Formula & Symmetry & System & Functional & Magnetic moment [μB/atom] \\
\hline
hexagonal AlC2Cr2Ti & P63/mmc & under +1.12% shear between [11-20] and [0001] & DFT-PBEsol & 0.23 \\
monoclinic Fe7Nb2 & C2/m & in the unit cell of Hf2Fe7 & DFT-PBEsol & 1.41 \\